Calculated properties

Bi2ScGa (Ama2) | LDA | calculated electronic band gap: 0.00 eV
Ca4Cs4AsPSb2 (Fmm2) | B3LYP | calculated electronic band gap: 2.71 eV
VTiS2Se2 (P-6m2) | HSE06 | calculated electronic band gap: 0.00 eV
BaHOBr (P63mc), on the lattice of SrHOBr | PBEsol | calculated electronic band gap: 4.73 eV
Hg3CdZnS2Te3 (Pm), biaxially strained by -0.5% in the (001) plane | r2SCAN | calculated electronic band gap: 0.00 eV
VCrRbCl6 (P-31c) | M05-2X | calculated electronic band gap: 5.53 eV
Ti3Si2GeN8 (Cm), 10 GPa | DD-r2SCANH | calculated electronic band gap: 2.15 eV
Ga8P3Sb5 (P3m1) | PBEsol+D3(BJ) | calculated electronic band gap: 0.00 eV
Al4Se4TeS (Pmm2), biaxially strained by -1.5% in the (100) plane | M05-2X | calculated electronic band gap: 5.61 eV
Al3Cu3Ni3NbTi2 (Imm2), 15 GPa | PBEsol | calculated electronic band gap: 0.00 eV
GaYCl6 (R-3) | LMBJ | calculated electronic band gap: 4.22 eV
alpha-krypton difluoride, 4 GPa | DD-r2SCANH | calculated electronic band gap: 7.36 eV
Zn6La2SiGe (Amm2) | HISS | calculated electronic band gap: 0.00 eV
SnNBr (R-3m) | HSE06+D3(BJ) | calculated electronic band gap: 1.78 eV
Sn2Pt5 (P4/mmm), ε = +2% along [110], all other strain components zero | rev-vdW-DF2 | calculated electronic band gap: 0.00 eV
Mo5W2 (I4/mmm) | PBEsol+DMFT | calculated electronic band gap: 0.00 eV
Sc2Ti2WAl3 (I-4m2) | LDA | calculated electronic band gap: 0.00 eV
Pt4V (C2/m), fixed VAu4 cell | HSE12s | calculated electronic band gap: 0.00 eV
MgZnO2 (P3m1) | rSCAN | calculated electronic band gap: 2.34 eV; vs expt.: Mg0.5Zn0.5O (alloy): band gap = 4.5 eV (film, metastable solid solution)
Ti5Ru3 (P4/mmm) | HSE12s | calculated electronic band gap: 0.00 eV
Sr3Ca3HfO8 (C2/m), +2% uniaxial strain along [001], other dimensions held | r2SCAN | calculated electronic band gap: 4.32 eV
TcPdO4 (P21/c) | PBEsol (remark: doubtful: a missing or small moment may come from starting with too little spin, or none) | calculated electronic band gap: 0.00 eV
hexagonal Mn3Ge (P63/mmc), +1.5% uniaxial strain along [0001] | LDA | calculated electronic band gap: 0.00 eV; vs expt.: unstrained Mn3Ge (phase not stated): band gap = 0 eV (a metal, no gap)
manganese diboride (P6/mmm), uniaxially strained by +2.4% along [0001] | HSE06 | calculated electronic band gap: 0.00 eV; vs expt.: unstrained MnB2 (P6/mmm): band gap = 0 eV (a metal, no gap)